Formula  Case  Theory  Remark  Result
AlN(0001), with NH2 on three in four of the top Al atoms and NH3 on the rest, carrying the product of Mo(CO)6 → Mo(CO)5* + CO  reaction Mo(CO)5* + H2 → Mo(CO)4(H2)* + CO, 1.00 nm² surface unit cell  r2SCAN+rVV10  the polar slab has an unscreened field  Mo-H distance of the bond formed in the reaction, in the product geometry 1.99 Å
hydroxylated α-cristobalite SiO$_2$(101) with 4.9 single silanols per nm²  reaction O-MoCl4* + AlHMe2 → O-MoHCl3* + AlMe2Cl (ligand swap with a co-reactant; following O-H* + MoCl5 → O-MoCl4* + HCl; the grafted Mo is bonded to one O of the surface), surface cell area 1.63 nm²  r2SCAN+rVV10  -  Mo–H distance for the bond formed in the reaction, in the product 1.67 Å
amorphous HfO$_2$ substrate with 6.7 OH sites per square nanometer bearing the surface-bound MoCl$_4$ and Cl fragments of a dissociated MoCl$_5$ molecule  reaction MoCl4* + H2 → MoHCl3* + HCl, 1.19 nm² surface unit cell  r2SCAN+rVV10  one patch of a glass that a learned potential made  Mo-H distance of the bond formed in the reaction, in the product geometry 1.69 Å
surface product of MoOF$_4$ + N-H* → N-MoOF$_3$* + HF on a-Si$_3$N$_4$ with 4.3 NH$_2$ and 4.3 NH sites per square nanometer  reaction MoOF3* + H2 → MoHOF2* + HF, 1.16 nm² surface unit cell  r2SCAN+rVV10  its edge-sharing tetrahedra may be unusually reactive; one patch of a glass that a learned potential made; the slab has a lower form  Mo-H distance of the bond formed in the reaction, in the product geometry 1.72 Å
amorphous TiO2 with 4.1 OH per nm², carrying the product of O-H* + MoF6 → O-MoF5* + HF (with that O pulled off the surface in the product's settled form)  reaction MoOF5* + H2 → MoHOF4* + HF, 1.46 nm² surface unit cell  r2SCAN+rVV10  one patch of a glass that a learned potential made; the precursor's own reaction is doubtful; the reference surface relaxed to a lower form; the surface rearranged as it relaxed  Mo-H distance of the bond formed in the reaction, in the product geometry 1.69 Å
amorphous WO3 with 4.1 OH per nm² (a model of tungsten's native oxide), carrying the product of O-H* + MoO2Cl2 → O-MoO2Cl* + HCl  reaction MoO2Cl* + H2 → MoHO2* + HCl, 1.46 nm² surface unit cell  r2SCAN+rVV10  one patch of a glass that a learned potential made; the precursor's own reaction is doubtful  Mo-H distance of the bond formed in the reaction, in the product geometry 1.71 Å